Computed values

optB88-vdW//r2SCAN+rVV10 predicts that the reaction HfCl4 → HfCl3* + Cl* at a full inhibitor layer of bis(dimethylamino)dimethylsilane (bound by SiMe2(NMe2)2 → SiC6H17N2* + ½ H2; 2.0 per nm²) on bare molybdenum(110) (1.54 nm² surface unit cell) (remark: not checked against measurements; the inhibitors move aside, over an unknown barrier) has an E(adsorbed products) − E(separated reactants) of -1.87 eV. rev-vdW-DF2//r2SCAN+rVV10 gives the etch step *RuO + *Cl → RuOCl(g) (the Ru is an adatom, and takes Cl from the terrace) on Ru(0001) whose terrace holds 4.0 Cl atoms per nm² (surface unit cell of 1.01 nm²) (remark: not checked against measurements; the product is barely a minimum) a ΔE to the adsorbed final state, prior to desorption of 0.40 eV. rev-vdW-DF2//r2SCAN+rVV10 gives the reaction O-H* + MoOCl4 → O-MoOCl3* + HCl at a full inhibitor layer of acetic acid (bound by AcOH + OH* → C2H3O2* + H2O; 3.4 per nm²) on amorphous SiO2 with 4.1 OH per nm² (1.45 nm² cell) (remark: not checked against measurements; one patch of a glass that a learned potential made; the separated products may be too high; the slab has a lower form) a ΔE_rxn (separated reactants → separated products) of 0.68 eV.